Simulation summary

Compound  Space group  Case  Theory  Remark  Result  expt.
β-Sn3N4  P63/m  -  DFT-PBEsol  -  formation energy 0.19 eV/atom  -
Pt  I4/mmm, no. 139  ε_biaxial = -1%, strain plane (001)  DFT-PBE  doubtful  density of states within about 0.4 eV of the Fermi level 1.535 states/eV per atom  -
wurtzite GaAs  P63mc, no. 186  -  DFT-PBE  -  calculated band gap 0.17 eV  GaAs (phase not stated): band gap 1.42 eV (298 K, direct, intrinsic)
NaMoO2  R-3m  (11-20) surface, 4.2 Å film  PET-OMAD-S (machine-learned potential)  -  surface energy 1.16 J/m2  -
CdHgZn3S5  R3m, no. 160  -  DFT-PBEsol  -  hole mass (harmonic mean over directions) 0.372 m_e  -
HfTiO4  I-4m2, no. 119  (100) slab, t_film = 5.8 Å  optB88-vdW  -  electron affinity 4.35 eV  -
Zr2CSi  Pmc21, no. 26  -  DFT-r2SCAN  -  volume 14.7 Å³/atom  -
RuO2  P42/mnm  (001) surface, 6.2 Å film  PBE+D2  -  density of states within about 0.2 eV of the Fermi level 0.576 states/eV per atom  -